{"formula": "bare InAs(110)", "case": "W atom (in F5W; bonded to 5 F, and to As of the surface) of the adsorbed product of the step WF6 → WF5* + F*, coverage 0.64 per nm²", "xc": "r2SCAN+rVV10", "remark": "the product may have lower forms", "minimum bond distance r_min(W–F) [Å]": 1.83, "max. W-F bond distance [Å]": 1.91, "bond length between adsorbate W and surface As [Å]": 2.49, "vertical offset Δz from the highest non-H atom of the pre-adsorption surface [Å]": 1.6}